First-principles data

IrAg2CuAl4 (P3m1), +1.5% biaxial strain in the (0001) plane | PET-OMat-S (machine-learned potential) | strain energy 4.962 meV per atom | average in-plane stress (tensile positive) 3.230 GPa
InAlWO6 (P-31c, No. 163), under biaxial strain of -2.4% in the (11-20) plane | DFT-PBEsol | strain energy 12.91 meV per atom | average in-plane stress (tensile positive) -7.690 GPa